At the HISS level, tetragonal Cr<sub>4</sub>WTa<sub>5</sub> (P4/mmm, no. 123) shows a density of states within about 0.2 eV of the Fermi level of 0.676 states/eV per atom.